Simulation summary

NaSrP (space group P-62m)
functional: r2SCAN+rVV10
B: 42.2 GPa

Ag2CdSnBr6 (space group R3)
functional: r2SCAN+rVV10
theoretical bandgap: 2.3 eV

Rb2(O2)(OH) (space group Fmmm, #69)
functional: r²SCAN
electron effective mass m*: 6.30 m0

In2Ta2NbS6 (space group R32)
functional: r²SCAN
sulfur electric field gradient (V_zz): 2.43 ×10²¹ V/m²
η_Q(S): 0.61
magnitude of e²qQ/h at the S site: 4.08 MHz
maximum sulfur nuclear quadrupole resonance (NQR) frequency: 2.16 MHz

Ti6PdSe2 (space group P-62m, #189)
functional: r²SCAN
wavelength of the dip in reflectivity: 450 nm
R_min at the reflectivity dip: 52 %

Ba3Co2O8 (space group R-3m)
functional: r2SCAN+U
theoretical E_g (direct): 1.40 eV

TlBaVS4 (space group P21/m, #11)
functional: r2SCAN+rVV10 shifted to the HSE06 gap
long-wavelength index of refraction: 2.51
ion-clamped dielectric constant: 6.29
RI at 589 nm: 2.77
long-wavelength Δn: 0.077
optical birefringence at 589 nm: 0.138
E_onset (direct absorption, α = 1/μm): 2.65 eV

La4GeTeS2 (space group P2/m, #10)
functional: r2SCAN+rVV10
5d orbital population per La atom (occupied states): 2.0
4f orbital population per La atom (occupied states): 0.2
mean energy of the filled lanthanum 4f states measured from the Fermi level: -2.15 eV
4s orbital population per Ge atom (occupied states): 1.3
mean energy of the filled germanium 4s states measured from the Fermi level: -7.63 eV
4p orbital population per Ge atom (occupied states): 3.0

Ta2V3Mo (space group R-3m, #166)
functional: r²SCAN
Ta-5d N(E_F) per eV per Ta atom: 0.16
V-3d N(E_F) per eV per V atom: 0.40
Mo-4d N(E_F) per eV per Mo atom: 0.14

Hf2IrGa2 (space group P4/mnc, #128)
functional: r²SCAN
ω_p: 1.39 eV
RMS Fermi velocity: 3.23 ×10⁵ m/s
ρ·λ: 95.0 ×10⁻¹⁶ Ω m²
minimum plasma frequency: 1.24 eV
highest plasma frequency ω_p in any direction: 1.65 eV
resistivity–mean free path product along the best axis: 73.4 ×10⁻¹⁶ Ω m²

C4H24Cl7LuN4 (space group Pba2, #32)
functional: r2SCAN+rVV10
average Bader volume of N: 13.3 Å^3
average Bader volume of H: 4.7 Å^3
average Bader volume of Lu: 13.1 Å^3
average Bader volume of C: 10.0 Å^3
average Bader volume of Cl: 33.5 Å^3

Fr2NaCeI6 (space group Fm-3m, #225)
functional: r2SCAN+U shifted to the HSE06 gap
E_onset (direct absorption, α = 10/μm): 6.08 eV
direct optical absorption coefficient α at λ = 589 nm: 0.00 per μm
ideal solar cell efficiency η (thickness L = 0.5 μm, direct absorption): 0.0 %

Ca3Zn4 (space group Cmcm, #63)
functional: r²SCAN
CIELAB lightness L*: 85
CIELAB a*: 1
CIELAB b*: 7
CIELAB chroma C*: 7

SrPd4CuSn2 (space group R-3m, #166)
functional: r²SCAN
ω_p: 5.50 eV
RMS Fermi velocity: 7.01 ×10⁵ m/s
ρ·λ: 12.2 ×10⁻¹⁶ Ω m²
minimum plasma frequency: 3.59 eV
highest plasma frequency ω_p in any direction: 6.25 eV
resistivity–mean free path product along the best axis: 9.61 ×10⁻¹⁶ Ω m²

La5Ir2AgIn2 (space group P4/mbm, #127)
functional: r²SCAN
reflectance at 450 nm: 48 %
reflectance at 550 nm: 50 %
reflectance at 633 nm: 53 %
reflectance at 650 nm: 55 %

Yb5Co4Si14 (space group P21/c)
functional: r²SCAN
ω_p: 0.86 eV
RMS Fermi velocity: 0.83 ×10⁵ m/s
ρ·λ: 71.2 ×10⁻¹⁶ Ω m²
minimum plasma frequency: 0.38 eV
highest plasma frequency ω_p in any direction: 1.18 eV
resistivity–mean free path product along the best axis: 45.8 ×10⁻¹⁶ Ω m²

NaNp2F9 (space group Pnma, #62)
functional: r2SCAN shifted to the HSE06 gap
long-wavelength index of refraction: 1.60
ion-clamped dielectric constant: 2.57
RI at 589 nm: 1.62
long-wavelength Δn: 0.023
optical birefringence at 589 nm: 0.029
Abbe number V_d: 40

Hf4PdC2 (space group Cmcm)
functional: r²SCAN
interband part of Im ε(ω) at a photon energy of 0.5 eV: 44
interband part of Im ε(ω) at a photon energy of 0.75 eV: 40
interband part of Im ε(ω) at a photon energy of 1 eV: 31
interband part of Im ε(ω) at a photon energy of 1.25 eV: 27
interband part of Im ε(ω) at a photon energy of 1.5 eV: 21
interband part of Im ε(ω) at a photon energy of 2 eV: 12

CrFe2Ir9 (space group P4/mmm)
functional: r²SCAN
ω_p: 3.97 eV
RMS Fermi velocity: 3.01 ×10⁵ m/s
ρ·λ: 10.9 ×10⁻¹⁶ Ω m²
minimum plasma frequency: 3.07 eV
highest plasma frequency ω_p in any direction: 4.35 eV
resistivity–mean free path product along the best axis: 9.08 ×10⁻¹⁶ Ω m²

Rb4LiPu3O12 (space group Fmm2, #42)
functional: r2SCAN shifted to the HSE06 gap
long-wavelength index of refraction: 2.12
ion-clamped dielectric constant: 4.48
RI at 589 nm: 2.27
long-wavelength Δn: 0.055
optical birefringence at 589 nm: 0.145
E_onset (direct absorption, α = 1/μm): 2.58 eV

Sr2BiFeO5 (space group Cmc21, #36)
functional: HSE
theoretical E_g (direct): 3.48 eV
theoretical band gap including spin-orbit coupling: 3.34 eV

LaAgZnAl (space group F-43m, #216)
functional: r²SCAN
ε_1 at 633 nm: -14
imaginary relative permittivity (2nk) at 633 nm: 21

Eu2Ir3Ga9 (space group Cmcm, #63)
functional: r²SCAN
4s orbital population per Ga atom (occupied states): 1.0
mean energy of the filled gallium 4s states measured from the Fermi level: -6.65 eV
4p orbital population per Ga atom (occupied states): 2.0
mean energy of the filled gallium 4p states measured from the Fermi level: -3.71 eV

K4V2O7 (space group C2/m, #12)
functional: r²SCAN
electron effective mass along the b axis: 4.0 m0
m_e* (8° from a*): 4.8 m0
electron effective mass m_e* at 8° from c: 8.6 m0